At the rev-vdW-DF2 level, the reaction Ir(CH3C(O)CHC(CH2)O)* → Ir* + CH3C(O)CHC(CH2)O* on Si-terminated IrSi(011) (axes b < a < c) (remark: this method missed its lab check; the surface itself rearranges; the barrier may be too low, as DFT didn't follow the whole path; DFT didn't follow the whole path) shows an ETS − EIS, with the adsorbed reactant as initial state of 1.05 eV.
According to DFT (PBEsol), TiO2 (anatase, 16 f.u.) with Y on 1 of the Ti sites and F on 1 of the O sites (lowest in energy of the configurations tested, no applied stress, space group Pm) (remark: not checked against measurements) has a lowest optical phonon frequency at q = 0 (48-atom cell, no non-analytic correction) of 59 cm^-1 and a highest optical phonon frequency at q = 0 (48-atom cell, no non-analytical correction) of 823 cm^-1.
According to rev-vdW-DF2, Ta4N5 (I4/m) has a minimum N-N distance of 2.936 Å, a nearest N–Ta separation of 2.078 Å and a minimum Ta-Ta distance of 2.939 Å.
According to r2SCAN meta-GGA, Cu on Ni's site in amorphous Zr61Ni39 (mean over sites) (remark: this method missed its lab check; a learned potential made the glass; only 2 sites gave a value; sites were chosen for an easy hop of the host's atom) has a vacancy-mechanism activation energy referenced to Ni self-diffusion, ΔEm − Eb with Eb positive for attraction of -0.04 eV.
According to LC-ωPBE-D3(BJ)/SMD//B3LYP-D4, the aqueous reaction between H3PO4 and Ge(OH)3-Cl that breaks the Ge–Cl bond (explicit solvation by 3 further H2O, 1 mol dm⁻³ etchant, by an associative mechanism) (remark: this method missed its lab check) has an activation free energy at 25 °C (largest rise from the reactants or any earlier minimum) of 29.1 kJ mol⁻¹ and a log10 of the reaction rate per bond in 1/s from the Eyring equation at 25 °C with 1 M etchant of 7.7.
According to PBE0-D3(BJ)//ωB97X-D3(BJ), the gas-phase ion-pair formation e⁻ + WPhCl5 → WCl5⁻ + Ph⁺ + e⁻ (remark: not checked against measurements) has a thermochemical reaction threshold ΔE(0 K) of 6.40 eV.
At the r2SCAN meta-GGA level, cleavage through a sheet of interstitial H in the (111) plane of Al (Fm-3m) (3.63 H per nm² or 1 per 4 primitive cells of the plane, neutral cell, cut between atomic planes 2.30 Å apart, with H on the relaxed surface after cleaving) shows a work function Φ (of the face with H) of 3.97 eV.
According to harmonic transition-state theory on r²SCAN+rVV10//rev-vdW-DF2, the conversion of adsorbed cyclopentadiene to surface-bound cyclopentadienyl and atomic hydrogen on the Al/Ni-terminated (110) face of NiAl (remark: the same calculation in rev-vdW-DF2 missed its lab check on barriers) has a log10 of the forward rate constant in s⁻¹ at 200 °C of 6.9, a log10 of the forward rate constant in s⁻¹ at 300 °C of 8.3, a log10 of the forward rate constant in s⁻¹ at 400 °C of 9.3, a log10 of the reverse rate constant in s⁻¹ at 300 °C, per site at unit coverages of 3.5 and a common logarithm of the reaction probability per molecule striking the surface from the gas at 300 °C of -1.7.
At the optB88-vdW//rev-vdW-DF2 level, dissociation of adsorbed cyclo[C(C(C)(CH2))CH(O)CHC(C)CHCH] into cyclo[C(C(C)(CH2))CH(O)CC(C)CHCH]* and H* on Ru(0001) (remark: not checked against measurements) shows a reaction energy for separately adsorbed reactants and products of 0.92 eV.
According to PBEsol on rescaled r²SCAN geometries, B trapped at a vacancy of Al in CuAl2 (I4/mcm) (B next to 4 Al and 4 Cu) (remark: not checked against measurements) has an interstitial B–vacancy binding energy without zero-point correction (positive = attractive) of 0.60 eV and an energy released when the vacancy captures an interstitial B atom (positive if exothermic, with r²SCAN zero-point correction) of 0.62 eV.
According to DFT (PBEsol), P42/nmc HfO2 containing 12.5 cation% Al, 6.25 cation% Ti and compensating vacancies on 3.12% of O sites (unstressed, disorder represented by a single Hf26Al4Ti2O62 quasirandom cell) (remark: not checked against measurements; the tetragonal cell is distorted, and is tetragonal only on average) has a mean high-frequency relative permittivity of 4.99.
At the r²SCAN+rVV10 level, P42/nmc Hf0.5Zr0.5O2 containing 3.12 cation% La, 3.12 cation% Y and compensating vacancies on 1.56% of O sites (unstressed, disorder represented by a single Hf15Zr15LaYO63 quasirandom cell) (remark: the tetragonal cell is distorted, and is tetragonal only on average) shows an effective coordination number around La of 7.6, a mean bond length of lanthanum atoms of 2.468 Å, an effective coordination number around Hf of 6.5, a mean bond length of hafnium atoms of 2.129 Å, an effective coordination number around Zr of 6.7 and a mean bond length of zirconium atoms of 2.153 Å.
At the ωB97M-V/C-PCM//B3LYP-D4 level, the aqueous cleavage of the Hf-N bond of Hf(NH2)3-NHHf(NH2)3 (a cluster model of a nitrogen-rich nitride of Hf) by acid hydrolysis with H3O⁺ (3 further explicit waters, etchant at 1 mol/L, hydrolysis) (remark: this method missed its lab check; the change with temperature is unreliable; the metal has fewer neighbors than in many solids, so may react far more easily than its film; the metal may hold too few waters; ωB97M-V's barriers on metals are below measured ones; forms with a further bridge, which can be much lower, were left out) shows a log10 of the reaction rate per bond in 1/s from the Eyring equation at 80 °C with 1 M etchant of 8.0 and a log10 of the reaction rate per bond in 1/s from the Eyring equation at 160 °C with 1 M etchant of 9.2.
According to r²SCAN-D4/SMD//B3LYP-D4 with 12 explicit outer waters, the deprotonation of [ReO3(OH)(H2O)] in water to give [ReO4]⁻, H2O and H⁺ (remark: the same calculation in ωB97M-V/SMD missed its lab check; the method's mean absolute error on like measurements is 2.6 log units; a species may have a lower form) has a pKa value at 25 °C of -5.9.
At the HSE06 hybrid DFT level, a vacancy of Zr in monoclinic ZrO2 (P21/c) (charge -3, spin 1/2, about C1 symmetry, nucleus: O with 4 Zr at 2.18 to 2.30 Å and 1 O at 2.20 Å, 2.2 Å from the atom with the most spin) (remark: this charge is never the stable one) shows a p-orbital spin population in the atom's PAW sphere of 0.174 electrons.
At the transition-state theory on ωB97M-V//r²SCAN+rVV10 with a CCSD(T) cluster correction level, the reaction O-InMe2* + H2O → O-InMe(OH)* + CH4 (co-reactant's ligand exchange; following O-H* + InMe3 → O-InMe2* + CH4; the grafted In is bonded to one O and one OH of the surface) on alpha-cristobalite SiO2 (101) surface, single silanol coverage 4.9 /nm² (periodic surface cell, 1.63 nm²) (remark: r2SCAN+rVV10 missed its lab check on barriers) shows a log₁₀ of the rate of crossing the barrier from the gas, per free site, in s⁻¹, at p = 1 Torr and T = 100 °C of -6.0, a log₁₀ of the rate of crossing the barrier from the gas, per free site, in s⁻¹, at p = 1 Torr and T = 200 °C of -4.3, a log₁₀ of the rate of crossing the barrier from the gas, per free site, in s⁻¹, at p = 1 Torr and T = 300 °C of -3.2, a log₁₀ of the rate of crossing the barrier from the gas, per free site, in s⁻¹, at p = 1 Torr and T = 400 °C of -2.4, a log10 of the rate coefficient in s⁻¹ for crossing the barrier out of the adsorbed state at 100 °C of -3.5 and a log10 of the rate coefficient in s⁻¹ for crossing the barrier out of the adsorbed state at 200 °C of 0.1.
At the DFT-LDA level, La-doped wurtzite Al0.67Sc0.33N with La on 8.33% of cation sites (zero stress, one Al28Sc16La4N48 SQS supercell, coherent switching path through the planar layered-hexagonal structure) (remark: not checked against measurements) shows an energy barrier to polarisation reversal, ΔEb of 111.3 meV per formula unit, an end-point energy difference of the switching path (final minus initial) at fixed dopant arrangement of 12.2 meV per formula unit and a c-axis spontaneous polarization, half the polarization change on switching of 103.3 μC/cm².
At the harmonic transition-state theory on r²SCAN+rVV10//rev-vdW-DF2 level, CH2C(CH)CH2* → CH2CCH2* + CH* on Al/Rh-terminated RhAl(110) (remark: the same calculation in rev-vdW-DF2 missed its lab check on barriers; the saddle has no imaginary mode on a rigid slab) shows a log10 of the forward rate constant in s⁻¹ at 200 °C of 5.4, a log10 of the forward rate constant in s⁻¹ at 300 °C of 6.8, a log10 of the forward rate constant in s⁻¹ at 400 °C of 7.9 and a log10 of the reverse rate constant in s⁻¹ at 300 °C, per site at unit coverages of 9.2.
At the RPBE level, Rh(111)-supported Co6 cluster (adsorption only, no surface reaction) (remark: the same calculation in r2SCAN+rVV10 missed its lab check) shows an energy of the heaped or upright form less the flat-lying form of 0.72 eV.
At the r2SCAN meta-GGA level, slip by 1/2[1-10] on the (110) plane in titanium monocarbide (TiC) (Fm-3m) shows a modulus of the Burgers vector for this slip of 3.060 Å.
At the RPBE at r²SCAN's lattice level, a nearest-neighbor S_N–H_i pair in wurtzite gallium(III) nitride (Cs geometry, charge q = 0) shows a shortest H–Ga bond length at the defect of 1.631 Å.
According to r2SCAN meta-GGA, STHs (O-O peroxide defect, q = +2) in a-In-Zn-O (In/Zn = 1/2) (on atoms within a few Å of an O site at the top of the valence band, originally bonded to Zn at 1.92 Å, Zn at 1.94 Å, In at 2.09 Å, Zn at 2.10 Å) (remark: a learned potential made the glass; not checked against measurements, and a related check on crystals missed; one site in one model; the holes would rather be in the valence band) has a transition level ε(0/+2) measured down from the CBM of 1.31 eV and a transition level ε(0/+2) measured from the VBM of -0.39 eV.
At the r²SCAN with semicore states level, an In atom (bonded to 6 O at 2.11 to 2.27 Å) in a-InGaZnO (In:Ga:Zn = 1:1:4) (pristine structure from quench run 4) (remark: such values missed their lab check, which had only other elements; a learned potential made the glass) shows a ¹¹⁵In nuclear quadrupole coupling constant (C_Q) of 121 MHz.
According to scalar-relativistic PBE0, an isolated neutral Xe–Au atom pair (lowest potential curve found, separated-atom asymptote set to zero) (remark: not checked against measurements) has an energy relative to the separated atoms at R = 0.4 Å of 9007.8 eV, an energy relative to the separated atoms at R = 0.45 Å of 6303.3 eV, an energy relative to the separated atoms at R = 0.5 Å of 4569.1 eV, an energy relative to the separated atoms at R = 0.6 Å of 2561.7 eV, an energy relative to the separated atoms at R = 0.7 Å of 1486.1 eV and an energy relative to the separated atoms at R = 0.8 Å of 898.3 eV.
At the B2GP-PLYP-D3(BJ)//ωB97X-D3(BJ) level, gaseous SiHF2Br (name: bromodifluorosilane) shows a vertical IP of 11.68 eV and an ionization energy (adiabatic) of 11.11 eV.
Experimentally, NiSi2 (Fm-3m) has a formation enthalpy of -94.5 kJ/mol (298 K). According to optB88-vdW//rev-vdW-DF2, CaF2-type nickel disilicide has a ΔEf of -0.24 eV per atom.
At the ωB97M-V/SMD//B3LYP-D4 level, aqueous Si-F hydrolysis on post-halogen-etch Si (Si(SiH3)3-F cluster) with H3O⁺ as the acid (1 further explicit water, etchant at 1 mol/L, direct path with no adduct) (remark: this method missed its lab check; the change with temperature is unreliable; rough, as its top isn't a saddle; with so few waters the separated reactants lie too high, so the etchant seems too reactive) shows an activation free energy at 80 °C (largest rise from the reactants or any earlier minimum) of 110.7 kJ mol⁻¹, a log10 of the reaction rate per bond in 1/s from the Eyring equation at 80 °C with 1 M etchant of -3.5, an activation free energy at 160 °C (largest rise from the reactants or any earlier minimum) of 122.2 kJ mol⁻¹ and a log10 of the reaction rate per bond in 1/s from the Eyring equation at 160 °C with 1 M etchant of -1.8.
According to r2SCAN meta-GGA, In- and Ta-codoped o-Hf0.5Zr0.5O2 (Pca2₁), In at 6.25% and Ta at 6.25% of the cation sublattice (fully relaxed (zero stress), one Hf14Zr14In2Ta2O64 SQS realization, single ferroelectric domain, Voigt axes 1 ∥ long lattice vector and 3 ∥ P counted from fluorite) (remark: not checked against measurements) has an elastic stiffness coefficient c11 (Voigt notation) of 342 GPa, an elastic stiffness coefficient c22 (Voigt notation) of 394 GPa, an elastic stiffness coefficient c33 (Voigt notation) of 385 GPa, an elastic stiffness coefficient c23 (Voigt notation) of 129 GPa, an elastic stiffness coefficient c13 (Voigt notation) of 97 GPa and an elastic stiffness coefficient c12 (Voigt notation) of 133 GPa.
According to rev-vdW-DF2, N2H4 on F-precovered Ir(111) (13.6 F/nm²) (cell cross-section 1.03 nm^2) has a net atoms-in-molecules (AIM) charge of the adsorbate of 0.62 e, a work function change upon adsorption, ΔΦ of -1.24 eV and a harmonic ν_max of the adsorbate of 3283 cm^-1.
According to r²SCAN-D4//ωB97X-D3(BJ), the gas-phase reaction Si(CH3)3(NHSi(CH3)3) + Si(OH)(OSiH3)3 → Si(OH)(CH3)3 + Si(CH3)3(NHSi(OSiH3)3) (second reactant: a molecular model of a lone silanol; surface modeled: silica) (remark: not checked against measurements) has an enthalpy of activation at 298 K (singlet pathway, from separated reactants) of 90.4 kJ mol⁻¹.
At the B2GP-PLYP-D3(BJ)//ωB97X-D3(BJ) level, the gas-phase dissociative electron attachment e⁻ + In(tBu)2 → In(tBu) + tBu⁻ (remark: not checked against measurements) shows a thermochemical reaction threshold ΔE(0 K) of 0.83 eV.
According to a collision-limit estimate on CCSD(T)//PBE0-D3(BJ) with Lindemann falloff, the gas-phase reaction Ru(dmbd)(CO)3 → Ru(CO)3 + dmbd (dmbd: 2,3-dimethylbutadiene) (remark: not checked against measurements) has a decadic logarithm of the maximum rate coefficient in s⁻¹ at 300 °C in 100 Pa of N2 of -5.9.